First-principles data

PET-OMat-S (machine-learned potential) run on Rb2Ag2HfTe4 (C222) finished: largest normal-mode wavenumber at the simulation cell's Brillouin-zone center = 184.0 cm⁻¹
DFT (PBEsol) run on barium strontium gold oxide Ba₂Sr₃Au₂O₈ (Fmm2, No. 42) finished: E_form = -2.05 eV/atom
r2SCAN meta-GGA run on Sc₃VRu₄ intermetallic (P4/mmm, No. 123) finished: length of lattice vector a = 3.120 angstrom, lattice constant c = 12.74 angstrom, theoretical density = 7.904 g/cm^3, mean nearest-neighbour (NN) spacing = 2.678 angstrom, shortest interatomic distance = 2.618 angstrom
DFT (PBEsol) run on Ta2Se, sheet finished: work function Φ = 3.71 eV
MS1 run on tantalum vanadium carbide Ta₅VC₃ (P3m1, No. 156), neutral Ta vacancy (Vac_{Ta}) (site 3 of 5), 36-atom simulation cell finished: near-Fermi-level density of states (DOS, window half-width ≈ 0.4 eV) = 0.421 states/eV per atom
DFT-LDA run on TiPt₆Sn intermetallic (P4/mmm, No. 123) finished: near-Fermi-level density of states (DOS, window half-width ≈ 0.4 eV) = 0.462 states/eV per atom
r2SCAN meta-GGA run on HfRh2Al5 (I4/mmm), (100) surface, 10.1 Å film finished: surface formation energy = 2.01 J/m2
SevenNet-l3i5 (machine-learned potential) run on LaZn₄ intermetallic (Cmcm, No. 63), (110) surface plane, d_slab = 10.6 Å (remark: doubtful) finished: surface formation energy = 0.66 J/m2
DFT (PBEsol) run on Ga₂Si₂O₇ (C2/m, No. 12) finished: incompressibility = 185 GPa
HSE06 hybrid DFT run on copper tin telluride Cu₂SnTe₃ (Cm, No. 8), Mg on the Cu site (Mg_{Cu}), on 1 of 10 sublattice sites (remark: doubtful: it includes the strain energy of another functional's geometry) finished: substitution energy = -0.82 eV
rVV10 run on Nb2W2S3Se5 (Pm) finished: near-Fermi-level density of states (DOS, window half-width ≈ 0.4 eV) = 0.456 states/eV per atom
SevenNet-l3i5 (machine-learned potential) run on scandium gold silicide ScAuSi (P6̄m2, No. 187), neutral Au-on-Sc antisite defect (Au_{Sc}) (site 2 of 2), 24-atom cell, μi = μi(pure element) finished: formation energy E_f = 2.17 eV